{"compound": "gaseous SnH3(iPr)", "system": "name: trihydrido(isopropyl)tin", "method": "ωB97M-V//ωB97X-D3(BJ)", "remark": "not checked against measurements; the ion is at best metastable", "adiabatic electron affinity [eV]": -0.55, "anion vertical detachment energy [eV]": 0.97}
{"compound": "gaseous SeH(vinyl)", "system": "name: hydrido(vinyl)selenium", "method": "PBE0-D3(BJ)//ωB97X-D3(BJ)", "remark": "not checked against measurements; the ion is at best metastable", "adiabatic electron affinity [eV]": -0.73, "anion vertical detachment energy [eV]": 1.21}
{"compound": "gaseous AlMe2(OH)", "system": "name: hydroxodimethylaluminium", "method": "PBE0-D3(BJ)//ωB97X-D3(BJ)", "remark": "not checked against measurements; the ion is at best metastable", "adiabatic electron affinity [eV]": -0.04, "anion vertical detachment energy [eV]": 0.67}
{"compound": "gaseous SiH3SiHN(CH(CH3)2)2", "method": "ωB97M-V//ωB97X-D3(BJ)", "remark": "not checked against measurements", "adiabatic electron affinity [eV]": 1.53}